Simulation summary

When the reaction O-H* + Zr(NMe2)4 → O-Zr(NMe2)3* + HNMe2 (with further changes of bonds; Zr(NMe2)4 = tetrakis(dimethylamido)zirconium) on amorphous SiO2 surface bearing 4.1 OH groups per nm² (surface cell area 1.45 nm², p = 10 Pa) is calculated with transition-state theory on HSE06-D3(BJ)//r2SCAN+rVV10 (remark: not checked against measurements; an upper limit; one patch of a glass that a learned potential made; other bonds change too; the slab has a lower form), the Arrhenius-form activation energy for release of the gaseous product from the surface at 250 °C is 1.06 eV and the decadic logarithm of the rate constant for release of the gaseous product from the surface in s⁻¹ at 250 °C is 7.2.
We ran transition-state theory on HSE06-D3(BJ)//r2SCAN+rVV10 on the reaction N-H* + HfCl4 → N-HfCl3* + HCl on non-crystalline Si3N4 with 4.3 surface NH2 and 4.3 surface NH per square nanometer (surface cell area 1.16 nm², p = 10 Pa) (remark: not checked against measurements; its edge-sharing tetrahedra may be unusually reactive; one patch of a glass that a learned potential made; the slab has a lower form) and found that its Arrhenius-form activation energy for release of the gaseous product from the surface at 250 °C is 0.44 eV and its decadic logarithm of the rate constant for release of the gaseous product from the surface in s⁻¹ at 250 °C is 11.6.